Simulation summary

| Compound | Symmetry | System | Functional | Remark | Surface energy σ [J m⁻²] |
|---|---|---|---|---|---|
| IrRu$_{3}$Hf$_{4}$(100) surface | I4/mmm | 4.6 Å thick layer | HSE06 | doubtful: it includes the strain energy of another functional's geometry | 2.2 |
| CrMo(110) surface | Pm$\bar{3}$m | 12.7 Å thick layer | r2SCAN | - | 3.2 |
| Zn$_{2}$CdS$_{3}$(11$\bar{2}$0) surface | R3m | 7.8 Å thick layer | vdW-DF2 | doubtful: it includes the strain energy of another functional's geometry | 0.4 |
| SnZnCu$_{2}$SeTe$_{3}$(010) surface | Cm | 8.5 Å thick layer | HSE06 | doubtful: it includes the strain energy of another functional's geometry | 0.4 |